An O atom (neighbours Ga at 1.83 Å (which has 4 O), Zn at 1.92 Å (4 O), In at 2.12 Å (5 O); 2.49 Å from the defect) at an O vacancy with one H 2.4 Å away (charge -1; as H on metal; the missing O was bonded to 1 In, 1 Ga and 2 Zn; the metals nearest to the vacant site are In at 1.7 Å, In at 1.9 Å, Ga at 2.5 Å, In at 2.5 Å and In at 3.4 Å) in In-Ga-Zn oxide (amorphous, 3:2:1 metal atomic ratio) was studied in DFT (r2SCAN) (remark: not checked against measurements; a learned potential made the glass; it may ionize in a larger cell; metals trap two of the electrons, and in HSE06 such forms are almost never as stable as charge +1; without the cell's charged background, about 0.2 eV higher per unit of positive charge; with the core hole its sign may differ), where its initial-state O 1s core-level shift (CLS) from the mean O binding energy in the defect-free film equals -0.44 eV and its defect-induced initial-state shift in the O 1s binding energy of the same atom equals -0.67 eV. An O atom (bonded to 2 In and 2 Zn; 2.42 Å from the defect) at an O vacancy with one H 2.7 Å away (charge -1; as H on metal; the missing O was bonded to 1 In, 1 Ga and 1 Zn; the metals nearest to the vacant site are In at 1.3 Å, Ga at 1.6 Å, Zn at 2.7 Å, In at 3.1 Å and Ga at 3.4 Å) in amorphous InGaZnO4 quenched at 270 K/ps was studied in DFT (r2SCAN) (remark: not checked against measurements; a learned potential made the glass; metals trap two of the electrons, and in HSE06 such forms are almost never as stable as charge +1; without the cell's charged background, about 0.2 eV higher per unit of positive charge; with the core hole its sign may differ), where its initial-state O 1s core-level shift (CLS) from the mean O binding energy in the defect-free film equals 0.29 eV and its defect-induced initial-state shift in the O 1s binding energy of the same atom equals 0.10 eV. Within DFT (r2SCAN), an O atom (bonded to 4 In; 2.79 Å from the defect) at an O vacancy holding two H (charge 0; as two H on metals; the missing O was bonded to 2 In and 2 Ga; nearest metals Ga at 2.0 Å, Ga at 2.0 Å, In at 2.6 Å, In at 2.6 Å and Ga at 3.5 Å) in a-In-Ga-O (cation ratio In:Ga = 2:1) (remark: not checked against measurements; a learned potential made the glass; with the core hole its sign may differ) is found to have an initial-state O 1s core-level shift (CLS) from the mean O binding energy in the defect-free film of 0.20 eV and a defect-induced initial-state shift in the O 1s binding energy of the same atom of -0.13 eV. Within DFT (r2SCAN), an O atom (bonded to 1 In and 3 Zn; 3.44 Å from the defect) at an O vacancy (charge 0; the missing O was bonded to 2 In and 1 Ga; nearest metals In at 1.6 Å, Ga at 1.7 Å, In at 2.4 Å, Zn at 3.3 Å and In at 3.6 Å) in In-Ga-Zn oxide (amorphous, 5:1:6 metal atomic ratio) (remark: not checked against measurements; a learned potential made the glass; it may ionize in a larger cell; with the core hole its sign may differ) is found to have an initial-state O 1s core-level shift (CLS) from the mean O binding energy in the defect-free film of 0.02 eV and a defect-induced initial-state shift in the O 1s binding energy of the same atom of -0.28 eV. Within DFT (r2SCAN), an O atom (bonded to 3 Ga; 3.52 Å from the defect) at interstitial H (charge +1; as a hydroxyl; nearest metals Ga at 2.3 Å, Ga at 2.4 Å, Ga at 2.7 Å, Ga at 2.9 Å and Ga at 3.0 Å) in amorphous Ga-Zn oxide (Ga:Zn = 5:1) (remark: not checked against measurements; a learned potential made the glass; without the cell's charged background, about 0.2 eV higher per unit of positive charge; with the core hole its sign may differ) is found to have an initial-state O 1s core-level shift (CLS) from the mean O binding energy in the defect-free film of -0.35 eV and a defect-induced initial-state shift in the O 1s binding energy of the same atom of -0.33 eV. Within DFT (r2SCAN), an O atom (bonded to 1 In and 2 Zn; 2.82 Å from the defect) at an O vacancy with one H 3.1 Å away (charge -1; as H on metal; the missing O was bonded to 1 In, 1 Ga and 2 Zn; the metals nearest to the vacant site are In at 1.7 Å, In at 2.1 Å, Zn at 2.2 Å, Ga at 2.7 Å and Zn at 3.2 Å) in In-Ga-Zn oxide (amorphous, 1:1:2 metal atomic ratio) (remark: not checked against measurements; a learned potential made the glass; metals trap two of the electrons, and in HSE06 such forms are almost never as stable as charge +1; includes a lasting rearrangement of the glass; without the cell's charged background, about 0.2 eV higher per unit of positive charge; with the core hole its sign may differ) is found to have an initial-state O 1s core-level shift (CLS) from the mean O binding energy in the defect-free film of -0.01 eV and a defect-induced initial-state shift in the O 1s binding energy of the same atom of 0.11 eV. An O atom (bonded to 2 Ga and 1 Zn; to 1 Ga and 3 Zn without the defect; 1.56 Å from the defect) at an O vacancy (charge +2; the missing O was bonded to 2 Ga and 1 Zn; nearest metals Ga at 1.6 Å, Ga at 2.0 Å, Zn at 2.0 Å, Zn at 3.0 Å and Zn at 3.4 Å) in a-Ga-Zn-O (cation ratio Ga:Zn = 1:1) was studied in DFT (r2SCAN) (remark: not checked against measurements; a learned potential made the glass; includes a lasting rearrangement of the glass; without the cell's charged background, about 0.2 eV higher per unit of positive charge; with the core hole its sign may differ), where its initial-state O 1s core-level shift (CLS) from the mean O binding energy in the defect-free film equals -0.10 eV and its defect-induced initial-state shift in the O 1s binding energy of the same atom equals 0.27 eV. An O atom (bonded to 3 Ga; 3.19 Å from the defect) at an O vacancy (charge 0; the missing O was bonded to 1 In, 2 Ga and 1 Zn; nearest metals Ga at 1.5 Å, Zn at 1.8 Å, In at 2.3 Å, Ga at 2.8 Å and Zn at 3.1 Å) in amorphous In-Ga-Zn oxide (In:Ga:Zn = 1:4:1) was studied in DFT (r2SCAN) (remark: not checked against measurements; a learned potential made the glass; with the core hole its sign may differ), where its initial-state O 1s core-level shift (CLS) from the mean O binding energy in the defect-free film equals 0.41 eV and its defect-induced initial-state shift in the O 1s binding energy of the same atom equals 0.07 eV. An O atom (bonded to 3 In and 1 Zn; 2.99 Å from the defect) at interstitial H (charge -1; as H on metal; nearest metals Zn at 1.7 Å, In at 2.1 Å, In at 3.0 Å, Zn at 3.3 Å and In at 3.9 Å) in a-In-Zn-O (cation ratio In:Zn = 2:1) was studied in DFT (r2SCAN) (remark: not checked against measurements; a learned potential made the glass; usually not the lowest form at this charge; without the cell's charged background, about 0.2 eV higher per unit of positive charge; with the core hole its sign may differ), where its initial-state O 1s core-level shift (CLS) from the mean O binding energy in the defect-free film equals 0.20 eV and its defect-induced initial-state shift in the O 1s binding energy of the same atom equals -0.04 eV. Within DFT (r2SCAN), an O atom (bonded to 2 Ga and 1 Zn; 3.57 Å from the defect) at an O vacancy (charge +2; the missing O was bonded to 2 Ga and 1 Zn; nearest metals Ga at 1.9 Å, Ga at 2.2 Å, Zn at 2.5 Å, Ga at 3.4 Å and Ga at 3.5 Å) in a-Ga-Zn-O (cation ratio Ga:Zn = 2:1) (remark: not checked against measurements; a learned potential made the glass; without the cell's charged background, about 0.2 eV higher per unit of positive charge; with the core hole its sign may differ) is found to have an initial-state O 1s core-level shift (CLS) from the mean O binding energy in the defect-free film of -0.25 eV and a defect-induced initial-state shift in the O 1s binding energy of the same atom of 0.00 eV. Within DFT (r2SCAN), an O atom (bonded to 2 In and 1 Ga; 3.17 Å from the defect) at an O vacancy with one H 2.1 Å away (charge -1; as H on metal; the missing O was bonded to 1 In and 2 Ga; the metals nearest to the vacant site are Ga at 1.4 Å, In at 1.7 Å, Ga at 2.5 Å, Ga at 3.4 Å and Ga at 3.4 Å) in a-In-Ga-O (cation ratio In:Ga = 1:1) (remark: not checked against measurements; a learned potential made the glass; the structure isn't a minimum in HSE06; metals trap two of the electrons, and in HSE06 such forms are almost never as stable as charge +1; without the cell's charged background, about 0.2 eV higher per unit of positive charge; with the core hole its sign may differ) is found to have an initial-state O 1s core-level shift (CLS) from the mean O binding energy in the defect-free film of -0.43 eV and a defect-induced initial-state shift in the O 1s binding energy of the same atom of -0.11 eV. Within DFT (r2SCAN), an O atom (bonded to 2 In and 2 Zn; 3.36 Å from the defect) at interstitial H (charge -1; as a hydroxyl; nearest metals Zn at 2.4 Å, Zn at 2.4 Å, Zn at 2.7 Å, Zn at 2.7 Å and Zn at 3.0 Å) in a-In-Zn-O (cation ratio In:Zn = 1:5) (remark: not checked against measurements; a learned potential made the glass; it may ionize in a larger cell; metals trap two of the electrons, and in HSE06 such forms are almost never as stable as charge +1; includes a lasting rearrangement of the glass; without the cell's charged background, about 0.2 eV higher per unit of positive charge; with the core hole its sign may differ) is found to have an initial-state O 1s core-level shift (CLS) from the mean O binding energy in the defect-free film of 0.39 eV and a defect-induced initial-state shift in the O 1s binding energy of the same atom of -0.14 eV.